The (100) surface of Au2Cu2Sn (P4/mbm) (10.4 Å film) was studied in DFT-HSE06, where its calculated band gap equals 0.00 eV.